r²SCAN run on Sc₃Pb (space group P6₃/mmc) finished: density of states within about 0.2 eV of the Fermi level = 1.784 states/eV per atom
optB86b-vdW run on Co₃Ga (space group Fm3̄m) (remark: doubtful: the run may have ended in a false, metastable or unconverged electronic or spin state) finished: density of states within about 0.2 eV of the Fermi level = 2.865 states/eV per atom, mean Fermi velocity = 0.931 10⁵ m/s, spin polarisation near the Fermi level = -16.21 %, largest spin moment on one atom = 0.742 μB
LDA (VWN) run on LuNi₄Al (space group F4̄3m) finished: density of states within about 0.2 eV of the Fermi level = 0.749 states/eV per atom
HSE run on Ta3NbRh4 (space group I4/mmm) finished: density of states within about 0.2 eV of the Fermi level = 0.614 states/eV per atom
SCAN run on MgAgCu₂ (space group P4/mmm) finished: density of states within about 0.2 eV of the Fermi level = 0.291 states/eV per atom, mean Fermi velocity = 11.12 10⁵ m/s
r2SCAN+D3(BJ)-ATM+SOC run on HfZrS₂Te₂ (space group Cm), ε_biax = -1% in the (100) plane finished: density of states within about 0.2 eV of the Fermi level = 0.103 states/eV per atom
r2SCAN+SOC run on TaZrVN₃ (space group P6̄), same cell size and shape as TaNbVN₃ finished: density of states within about 0.2 eV of the Fermi level = 0.357 states/eV per atom
HSE run on TiNbGa₆ (space group P4/mmm) finished: density of states within about 0.2 eV of the Fermi level = 0.179 states/eV per atom, shear modulus (Hill average) = 96.24 GPa, Young's modulus (Hill average) = 229.8 GPa, elastic constant C11 = 244.6 GPa, elastic constant C12 = 98.10 GPa, elastic constant C13 = 48.98 GPa
GGA-PBEsol run on HfTa₂W₃ (space group Amm2), same cell size and shape as TiTa₂W₃ finished: density of states within about 0.2 eV of the Fermi level = 0.852 states/eV per atom, Drude plasma energy (mean over directions) = 6.928 eV, resistivity times mean free path, ρλ (mean over directions) = 6.631 10⁻¹⁶ Ω m²
LDA run on InPtAl₅ (space group P4/mmm) finished: density of states within about 0.2 eV of the Fermi level = 0.400 states/eV per atom
GGA-PBEsol run on ordered Ge₀.₁Sn₀.₉ (space group R3m), ε_biax = +3% in the (0001) plane finished: density of states within about 0.2 eV of the Fermi level = 0.116 states/eV per atom, energy relative to the unstrained cell = 15.78 meV/atom, mean in-plane stress, positive in tension = 2.347 GPa
r²SCAN run on LaNiAl₄Ge₂ (space group R3̄m), ε_biax = +2% in the (0001) plane finished: density of states within about 0.2 eV of the Fermi level = 0.217 states/eV per atom, energy relative to the unstrained cell = 9.253 meV/atom, mean in-plane stress, positive in tension = 3.692 GPa
r²SCAN run on ordered Ta₂.₅Nb₀.₅C₂ (space group P4/m) finished: density of states within about 0.2 eV of the Fermi level = 0.398 states/eV per atom
HSEsol run on Fe7Ni (space group Im-3m) finished: density of states within about 0.2 eV of the Fermi level = 0.461 states/eV per atom, spin polarisation near the Fermi level = -59.64 %, largest spin moment on one atom = 3.057 μB
HSE run on HfNb₃CN₂ (space group Imm2) finished: density of states within about 0.2 eV of the Fermi level = 0.369 states/eV per atom
LDA run on MgBeAsH (space group P3m1), same cell size and shape as MgBePH finished: density of states within about 0.2 eV of the Fermi level = 0.081 states/eV per atom
HSE12s+SOC run on AlZn (space group Cm), on the lattice of AlCu finished: density of states within about 0.2 eV of the Fermi level = 0.305 states/eV per atom
AM05 run on CuAgZn2 (space group Fm-3m), on the lattice of PdAgZn2 finished: density of states within about 0.2 eV of the Fermi level = 0.241 states/eV per atom, mean Fermi velocity = 14.04 10⁵ m/s
LDA (VWN) run on Pt₂CuLi (space group Pmmm), same cell size and shape as Pt₂CuZn finished: density of states within about 0.2 eV of the Fermi level = 0.824 states/eV per atom, mean Fermi velocity = 3.614 10⁵ m/s
r²SCAN run on Ba₂ScO₃ (space group Immm), uniaxially strained by +1.5% along [001] finished: density of states within about 0.2 eV of the Fermi level = 0.121 states/eV per atom, energy relative to the unstrained cell = 1.607 meV/atom, uniaxial stress, positive in tension = 1.817 GPa
GGA-PBEsol run on lanthanum monosilicide (LaSi) (space group Pnma), same cell size and shape as ZrSi finished: density of states within about 0.2 eV of the Fermi level = 0.687 states/eV per atom
LDA run on Ca₃GaO (space group Pm3̄m) finished: density of states within about 0.2 eV of the Fermi level = 0.803 states/eV per atom
GGA-PBEsol run on Ti₂ZnGe₃ (space group Amm2), ε_biax = +2% in the (100) plane finished: density of states within about 0.2 eV of the Fermi level = 0.504 states/eV per atom, energy relative to the unstrained cell = 7.370 meV/atom, mean in-plane stress, positive in tension = 3.680 GPa
GGA-PBEsol run on Ga₃NPSb (space group P3m1), at p = 2 GPa finished: density of states within about 0.2 eV of the Fermi level = 0.197 states/eV per atom